{"formula": "sixth transition state in the aqueous cleavage of the Si-N bond of Si(NH2)F2-N(SiH3)2 (a cluster model of silicon nitride) by HF2⁻", "case": "3 further explicit waters, etchant at 1 mol/L, associative path; at this point: Si-N breaks", "xc": "B3LYP-D4/C-PCM", "r(Si–N_leaving) [Å]": 2.544, "imaginary frequency (absolute value) [cm^-1]": 98}
{"formula": "F-43m phase of InP with Be-for-In substitution at 6.25% of the In positions (doping level 1.2×10²¹ cm⁻³)", "case": "periodic array of neutral dopants, at the undoped r2SCAN+rVV10 lattice, no spin-orbit coupling", "xc": "r2SCAN", "remark": "not checked against measurements", "Fermi level penetration into the valence band (rigid bands of the pure host, same hole density) [eV]": 0.273, "density of states at EF with the host bands unperturbed and EF shifted to give the same hole concentration [per eV per cm³]": 7.1e+21}